First-principles data

According to PET-OMAD-S (machine-learned potential), AgInBi [F-43m, cubic] has a lowest optical phonon at the zone centre (negative if imaginary) of 84.03 cm⁻¹. According to PET-MAD-S 1.6 (machine-learned potential), Ag3CdHg2P3S12 [C2, monoclinic] has a bulk modulus of 32 GPa. According to HSEsol, the (100) surface of CsLiMgS2 [I-4m2] (6.2 Å film) has an ionization energy of 5.02 eV. At the DFT (r2SCAN) level, a neutral Zn vacancy (site 2 of 2) in MgCdZn6O8 [P3m1] (32-atom cell) shows a net spin moment of the cell of 1.994 μB and a largest spin moment on one atom of 0.462 μB. At the vdW-DF3-opt2 level, a sheet of InSb3STe5 [Cm] (3 layers) (remark: doubtful) shows an electron affinity of 5.09 eV. At the hybrid DFT (HSE06) level, the Mg2Tl (10-10) surface [P-62m, hexagonal] (d_slab = 21.1 Å) shows a work function of 3.84 eV. According to MACE-MPA-0 (machine-learned potential), BaLaGe2 [Cmcm, orthorhombic] has a formation energy of -0.71 eV/atom. According to rev-vdW-DF2, the (010) surface of Ca2AlTaO6 [P21/c] (10.8 Å film) has an ionization energy of 6.10 eV. At the PET-MAD-S 1.6 (machine-learned potential) level, Cs3H2F [I4/mmm, tetragonal] shows a bulk modulus of 12 GPa. According to BEEF-vdW, La2ScGe2 [P4/mbm] (remark: doubtful: it includes the strain energy of another functional's geometry) has a formation energy of -0.77 eV/atom. According to DFT (r2SCAN), As substituting for Te (next to 2 Pb and 4 Sn) in PbSn3Te4 [Cmmm] (1 in 16) has a substitution energy of 0.80 eV. At the rev-vdW-DF2 level, MoSeTe [P63mc] shows a theoretical smallest direct gap of 1.240 eV. According to HSE03+SOC, the (10-10) surface of Zn3S2Te [P63mc] (6.8 Å film) has an ionization energy of 5.10 eV. According to DFT (r2SCAN), the (11-20) surface of Ni2AgCuAl6 [P3m1] (4.1 Å film) has a mean distance to the nearest neighbour of 2.440 Å, a distance between the film's outermost nuclei of 2.583 Å and a shortest distance between two atoms of 2.391 Å. According to PET-OMat-S (machine-learned potential), Zn at the In position (Zn_In) (site 1 of 6) in In6N3PAs2 [P3m1, trigonal] (1-in-18 replacement) has a substitution energy of -0.06 eV. At the DFT (PBEsol) level, Co6Cu2AgAl6 [Fmmm] shows a formation energy of -0.24 eV/atom. At the hybrid DFT (HSE06) level, the Ru3Pt2Ni (010) surface [Cm, monoclinic] (d_slab = 5.4 Å) shows a net magnetic moment of 0.91 μB/atom. According to DFT (r2SCAN), HfZrNb3MoN6 [Amm2, orthorhombic] has a formation energy of -1.30 eV/atom. According to vdW-DF3-opt2, the Sc2Ru3Al (010) surface [Cmmm, orthorhombic] (d_slab = 6.6 Å) has a theoretical band gap of 0.00 eV. According to r2SCAN+rVV10, Ta at the Ti position (Ta_Ti) in Ti3Ni2Au3 [P-62m, hexagonal] (1-in-9 replacement) has a substitution energy of 0.90 eV. According to DFT (PBEsol), Ca2LaZn2Ga2 [R-3m, rhombohedral] has an elastic constant C33 of 22.43 GPa, an elastic constant C44 of 28.49 GPa, a Poisson's ratio (Hill average) of 0.163, a longitudinal speed of sound in a polycrystal of 3.796 km/s, a transverse speed of sound in a polycrystal of 2.409 km/s and an elastic Debye temperature of 269.8 K. At the PET-OMat-S (machine-learned potential) level, Ga substituting for Co in hexagonal MnCoGe [P63/mmc] (1 in 12) shows a substitution energy of 1.30 eV. According to PBEsol+SOC, the Y3Co2Zn (110) surface [P4/mmm, tetragonal] (d_slab = 4.7 Å) has a density of states within about 0.2 eV of the Fermi level of 1.190 states/eV per atom, a largest spin moment on one atom of 0.476 μB and a largest orbital moment on one atom, in size of 0.034 μB. At the DFT (PBEsol) level, neutral interstitial Ca (Ca_i) in SrCaGa4O8 [Imm2, orthorhombic] (28-atom cell, chemical potentials of the pure elements) shows a formation energy of -0.97 eV.